DFT results

clean (111) surface of rhodium, Si atom (in ISi; bonded to I, and to 3 Rh of the surface) of reacted SiI4 (split into ISi (on Rh) and 3 × I (on Rh)), coverage 1.01 per nm² | PBEsol ΔSCF on r2SCAN+rVV10 geometries (remark: not checked against measurements; other products may be lower) | ΔBE(Si 2p3/2) vs. Si bonded to 4 I in gas-phase SiI4, after adding the work function Φ of the adsorbate-free surface: -3.86 eV
a single F adatom on Ag(111) | transition-state theory on RPBE with r2SCAN+rVV10's prefactor (remark: the same calculation in r2SCAN+rVV10 missed its lab check on barriers) | rate constant k_hop(25 °C) per path, easiest direction: 9.7e+10 s⁻¹
HfCl4 adsorbed on zinc-blende ZnS(110), with one H2S for each top Zn, a third of them split into SH and H, coverage 0.82 per nm², intact | HSE06-D3//r2SCAN+rVV10 (remark: not checked against measurements; at best metastable, as a reacted form is lower in r2SCAN+rVV10) | binding energy to the surface (negative if bound): -1.15 eV
amorphous HfO2 on amorphous InGaZnO4, Ga atom (bonded to 4 O at 1.82 to 1.90 Å; 2.9 Å from the defect's centre; 6.9 Å into the amorphous InGaZnO4 from the interface) at an O vacancy (charge +2; 5.2 Å into the amorphous InGaZnO4 from the interface) in a stack | r2SCAN ΔSCF on HSE06 geometries (remark: atoms' shifts narrowly missed their lab check; one small model of the interface; includes a wider rearrangement of the stack; atoms move off their sites) | Ga 2p XPS peak shift toward higher binding energy from the average position inside the amorphous InGaZnO4 before the defect is introduced: -0.02 eV
gas-phase reaction PbH3 → PbH2 + H | CCSD(T)//PBE0-D3(BJ) | bond-breaking enthalpy at 298 K: 131.5 kJ/mol
Ti4P3 (#220) | rev-vdW-DF2 (remark: not checked against measurements) | ΔGf(200 °C) in the harmonic approximation, relative to solid Ti and black P: -1.185 eV per atom | ΔGf(300 °C) in the harmonic approximation, relative to solid Ti and black P: -1.180 eV per atom | ΔGf(400 °C) in the harmonic approximation, relative to solid Ti and black P: -1.175 eV per atom
amorphous In-Ga-Zn oxide (In:Ga:Zn = 2:1:1), 12 non-hydroxyl O atoms (those within 4 Å of the defect) at interstitial H (charge +1; as a hydroxyl; nearest metals Ga at 2.5 Å, Zn at 2.6 Å, In at 2.7 Å, Zn at 2.8 Å and In at 3.0 Å) | r²SCAN (remark: not checked against measurements; a learned potential made the glass; includes a lasting rearrangement of the glass; without the cell's charged background, about 0.2 eV higher per unit of positive charge) | site-averaged initial-state O 1s CLBE shift relative to the same sites without the defect: 0.13 eV
w-CoO(0001) with a bridging OH density of 5.7 × 10¹⁴ cm⁻² (Co native oxide model), tetraisopropoxohafnium adsorbed, 1.40 nm² cell | optB88-vdW//r2SCAN+rVV10 (remark: not checked against measurements; includes a rearrangement of the surface; this method nearly closes the oxide's gap) | adsorption energy for molecular (undissociated) adsorption, negative if favourable: -2.91 eV
amorphous form of Ga2O3, O atom (bonded to 3 Ga; 2.92 Å from the defect) at interstitial H (charge -1; as H on metal; nearest metals Ga at 1.7 Å, Ga at 1.8 Å, Ga at 2.6 Å, Ga at 3.2 Å and Ga at 3.4 Å) | r²SCAN (remark: such values missed their lab check; a learned potential made the glass; usually not the lowest form at this charge) | ¹⁷O quadrupolar coupling constant C_Q: 6.51 MHz | electric field gradient asymmetry parameter: 0.26
GaAs (#216), interstitial H at the core of the 90° Shockley partial dislocation with Ga core atoms, Burgers vector 1/6⟨112⟩, line along ⟨110⟩, glide plane (111), core structure: glide set, with the double-period reconstruction, one defect per 16.0 Å of line | HSE06 on r2SCAN geometries (remark: the same calculation in r2SCAN missed its lab check in Si; includes the potential of a charged line, which depends on the cell) | binding energy to the dislocation in charge state +1 (positive = attractive): 1.56 eV
Ru(CH2C(CH)CH2)(CO)3 adsorbed on Ru(0001) precovered with 12.6 O per nm², 1.59 nm² cell | r2SCAN+rVV10//rev-vdW-DF2 (remark: the same calculation in rev-vdW-DF2 missed its lab check on clean surfaces; a ligand is bound by another atom than usual) | shift in adsorption energy vs. the clean surface (positive if weaker): 4.35 eV
ScSi(111) slab (#63), outer planes as cut: Sc/Sc/Si/Si at depths of 0.0/0.6/0.7/2.5 Å, axes: 4.0 × 9.9 × 3.7 Å | rev-vdW-DF2 (remark: not checked against measurements) | surface energy per unit area (at mid-range chemical potentials): 2.2 J/m² | surface energy per unit area (Si-poor limit): 1.9 J/m² | surface energy per unit area (Si-rich limit): 2.5 J/m²
MgZn7Se8 (F-43m), La on Mg's site, an ordered alloy | DD-RSH-CAM (remark: this method missed its lab check) | highest stable charge state: 1 e | lower end of the stable charge-state range: 0.00 e
amorphous indium gallium zinc oxide with an atomic ratio of In:Ga:Zn = 1:3:2, O atom (bonded to 3 Ga; 2.70 Å from the defect) at interstitial H (charge +1; as a hydroxyl; nearest metals Ga at 2.5 Å, Zn at 2.7 Å, In at 2.8 Å, Ga at 3.4 Å and Ga at 3.4 Å) | LAK on r2SCAN geometries (remark: such values missed their lab check; a learned potential made the glass) | ¹⁷O quadrupolar coupling constant C_Q: 5.77 MHz
amorphous InGaZnO4 with a low mass density of 5.53 g cm⁻³, O atom (neighbours Ga at 1.85 Å (which has 4 O), Ga at 1.87 Å (4 O), Zn at 2.02 Å (4 O)), defect-free, quenched sample 2, 1 eV broadening, energy scale calibrated to ZnO's measured peak | LAK with a full core hole on r2SCAN geometries (remark: such values missed their lab check; a learned potential made the glass) | O K-edge absorption onset at a cross section of 0.25 Mb: 532.29 eV | spectral centroid Ec of the oxygen K-edge absorption in the range 528 to 548 eV: 538.45 eV | O K-edge NEXAFS peak position (1st of 2): 535.7 eV | E_peak (O K-edge XAS, 2nd of 2 peaks): 543.6 eV
isolated neutral B–W atom pair, lowest electronic state found, relative to the separate atoms | scalar-relativistic ωB97M-V (remark: not checked against measurements) | interaction energy at a separation of 0.15 Å: 10802.6 eV | interaction energy at a separation of 0.2 Å: 5944.9 eV | interaction energy at a separation of 0.25 Å: 3613.7 eV | interaction energy at a separation of 0.3 Å: 2357.4 eV | interaction energy at a separation of 0.35 Å: 1599.9 eV | interaction energy at a separation of 0.4 Å: 1112.4 eV
Si (#227), 90° partial dislocation of Shockley type, Burgers vector 1/6⟨112⟩, line along ⟨110⟩, glide plane (111), core structure: glide set, with the double-period reconstruction, dipole array with cores 19 Å apart | r²SCAN (remark: not checked against measurements) | dislocation core energy per unit length (core radius rc = b): 0.067 eV/Å | E_core + Eel + ESF per unit length of dislocation: 0.540 eV/Å | prelogarithmic factor Kb²/4π: 0.214 eV/Å | dislocation excess volume per unit length: 0.2 Å³/Å
nitrogen substituting for oxygen in amorphous indium gallium zinc oxide (In:Ga:Zn = 4:2:3), at an O site originally bonded to In at 2.07 Å, In at 2.10 Å, In at 2.17 Å | HSE06 (relaxed in HSE06) (remark: a learned potential made the glass; not checked against measurements, and a related check on crystals missed; one site in one model) | reaction energy for filling the oxygen vacancy with ½N2 (charge state 0 → -1, Fermi level at the CBM, negative if favorable): 1.53 eV | reaction energy for filling the oxygen vacancy with ½N2 (charge state +2 → -1, Fermi level at the CBM, negative if favorable): 1.64 eV
hydroxylated monoclinic ZrO2(001), with 7.5 bridging OH per nm², surface O atom (bonded to 2 Zr; accepting an H bond from O; 0.3 Å below the surface's top heavy atom; one of 4 alike) | PBEsol ΔSCF on r2SCAN+rVV10 geometries (remark: its lab check passed, but had no case like this) | O 1s core-electron binding energy (CEBE) relative to vacuum after calibration to a single measured line: 534.71 eV | ΔBE(O 1s) vs. the substrate peak: -0.42 eV
Si3Ge (P-4m2) with a substitutional Sn concentration of 2.5×10²⁰/cm³ (0.694% of Si lattice sites), ordered alloy, periodic array of neutral dopants, site beside 2 Si and 2 Ge, at the undoped r2SCAN lattice, site symmetry mm2, no spin-orbit coupling | r²SCAN (remark: not checked against measurements; another form is close in energy, and other methods may prefer it) | cell volume times rms matrix element of the dopant potential between conduction states separated by 0.38 Å⁻¹ and lying 0.18 eV from the band edge: 15 eV Å³
m-HfO2, migration of the hydrogen interstitial, path: the lowest for long-range travel within one plane, charge +1 | HSE06 (remark: a rival form or path lies close; not checked against measurements) | lowest principal component of the activation elastic dipole tensor, transition state minus the orientation average of the ground state (positive if the crystal expands): -4.2 eV | intermediate principal value of the saddle-point elastic dipole tensor relative to the orientation-averaged ground state (positive = expansive): 1.6 eV | highest principal value of the activation elastic dipole tensor (saddle point minus orientation-averaged ground state, positive for expansion): 6.6 eV
shorted Hf0.5Zr0.5O2-based FeCAP (Pca21 phase, (111) orientation) with Rh(111) electrodes, 6 cation planes thick, ordered alloy, fcc Rh strained to fit the film, abrupt single-domain model, polarization counted from cubic fluorite, polarized from bottom to top, with one O vacancy just above cation plane 5 from the bottom (by its place in the cubic fluorite), on a site that is fourfold in the bulk, one per 45 Å², neutral cell | RPBE on r2SCAN+rVV10 geometries (remark: not checked against measurements) | uncorrected energy cost of creating a vacancy, taking O2 at 0 K as the reference state: 4.82 eV
Mo(PF3)4 adsorbed on Si-terminated Mo3Si(110) | rev-vdW-DF2 | total net Bader charge summed over the adsorbate atoms: -0.34 e | adsorption-induced work function change at a coverage of one adsorbate per 2.03 nm²: 0.46 eV | maximum harmonic vibrational wavenumber of the adsorbate: 848 cm^-1
hydroxylated wurtzite ZnO(0001), with 5.6 bridging OH per nm², reaction O-GaEt2* + H2O → O-GaEt(OH)* + C2H6 (co-reactant's ligand exchange; following O-H* + GaEt3 → O-GaEt2* + C2H6; the grafted Ga is bonded to one O and one OH of the surface), 1.08 nm² cell | RPBE//r2SCAN+rVV10 (remark: not checked against measurements; the polar slab has an unscreened field) | E_ads before reaction (negative = bound): -0.80 eV | overall reaction energy, from separated reactants to separated products: -1.49 eV | reaction energy at the most stable site found, from separated reactants to separated products: -1.60 eV | E(adsorbed products) − E(separated reactants), before desorption: -1.13 eV | desorption energy of the gas-phase product: -0.36 eV
reaction SiCl2I* → SiCl2* + I* on hexagonal MoSi2(10-11) | non-spin-polarized r2SCAN+rVV10//rev-vdW-DF2 (remark: the same calculation in rev-vdW-DF2 missed its lab check; these minima needn't be the lowest) | forward energy barrier measured from the nearest reactant-side minimum along the reaction path: 0.135 eV | reverse barrier from the local minimum just after the transition state: 0.559 eV
wurtzite-structure GaN with 33.3% of its cation sites occupied by In, (0001) film at -3% biaxial strain, one quasi-random Ga32In16N48 cell | LDA (remark: the same calculation in r2SCAN+rVV10 missed its lab check) | in-plane optical dielectric constant (perpendicular to c): 6.31 | high-frequency relative permittivity ε∞ along c: 6.77
Si0.5Ge0.5(100) with each Si–Ge dimer capped by OH at Si and H at Ge, alternating sides along the row, etch step (*Ge)2(*GeH)Si(OH) + HF(g) + HF(g) → (*Ge)2(*GeH)SiF + HF(g) + H2O(g) (HF replacing OH, with a second HF as the proton's relay), at the Si that starts bonded to O at 1.66, Ge at 2.39, Ge at 2.39 and Ge at 2.46 Å, whose 1.66 Å bond breaks, 1.22 nm² cell | HSE06-D3(BJ)//r2SCAN+rVV10 with a CCSD(T) cluster correction (remark: not checked against measurements; one random arrangement of the alloy) | coadsorption energy E_coads of both reactant molecules (negative = bound): -1.00 eV | energy of the separated products relative to the separated reactants: -0.35 eV | reaction energy ΔEr (free reactants to adsorbed products, desorption excluded): -1.15 eV | desorption energy E_des of both gas-phase products: 0.81 eV
(0001) surface of β-Si3N4 with NH2 and NH coverages of 6.0 and 6.0 nm⁻², C atom (in C7H9Ru; bonded to 3 C and Ru) of the adsorbed product of the step N-H* + Ru(EtCp)2 → N-Ru(EtCp)* + EtCpH, coverage 0.67 per nm² | r2SCAN+rVV10 (remark: the product may have lower forms) | shortest C–C bond length: 1.43 Å | maximum C–C bond length: 1.50 Å | C–Ru bond length: 2.10 Å | vertical offset Δz from the highest non-H atom of the pre-adsorption surface: 3.1 Å
a-SiO2 surface, OH coverage 4.1 nm⁻², etch step (*O)3SiF + HF(g) → (*O)2SiF2 + *OH (HF breaking the Si-O back bond), at a site where one Si atom starts bonded to F at 1.59, O at 1.60, O at 1.63, O at 1.63 Å, 1.45 nm² cell | transition-state theory on HSE06-D3(BJ)//r2SCAN+rVV10 (remark: r2SCAN+rVV10 missed its lab check on barriers; one patch of a glass that a learned potential made; one site of one small amorphous model; the reference surface relaxed to a lower form; the surface is metastable, as it has a lower form) | common logarithm of the reaction frequency per free site in s⁻¹ at 25 °C, gas supplied at 1 Torr: -9.1 | common logarithm of the reaction frequency per free site in s⁻¹ at 250 °C, gas supplied at 1 Torr: -4.1 | common logarithm of the reaction frequency per free site in s⁻¹ at 600 °C, gas supplied at 1 Torr: -1.3 | log10 k (k in s⁻¹) at 25 °C, starting from the adsorbed state: -8.2 | log10 k (k in s⁻¹) at 250 °C, starting from the adsorbed state: 0.5 | log10 k (k in s⁻¹) at 600 °C, starting from the adsorbed state: 5.2
gaseous Hf(NH2)(NMe2)3⁻, doublet, anion of: amidotris(dimethylamido)hafnium | ωB97X-D3(BJ) (remark: the ion is at best metastable) | energy of zero-point vibrations: 7.268 eV
clean (110)-oriented RuAl surface, surface Al atom (bonded to 6 Ru and 3 Al, and to Cl of the adsorbate; level with the adsorbate-free surface's top heavy atom) beside reacted WOCl4 (split into Cl3OW (on Al and Ru) and Cl (on Al and Ru)), coverage 1.00 per nm² | r2SCAN+rVV10 (remark: other products may be lower) | shortest Al–Ru bond length: 2.48 Å | longest Al–Ru bond: 2.75 Å | shortest Al–Al bond length: 2.84 Å | maximum Al–Al bond length: 2.99 Å | surface–adsorbate Al–Cl bond length: 2.41 Å
C (Fd-3m), Cu on C's site, charge -2, spin 1/2, about Cs symmetry, nucleus: C with 3 C at 1.48 to 1.50 Å and 1 Cu at 1.78 Å, 1.78 Å from the atom with the most spin, mean of 2 alike | HSE06 | principal ¹³C hyperfine coupling constant of smallest magnitude: -0.11 MHz | A(¹³C) principal value (second largest in magnitude): -1.30 MHz | largest-magnitude principal value of the ¹³C hyperfine tensor: 21.3 MHz | core polarisation term of the ¹³C isotropic HFCC: -7.62 MHz